With DFT (r2SCAN), we obtain for Cr1 Os1 V4 (space group P3m1) (remark: the magnetic order is undecided) a net moment of 0.01 μB per atom. With DFT (r2SCAN), we obtain for PrPtAl (space group P-62m) (remark: 4f moments left out) a net moment of 0.00 μB per atom.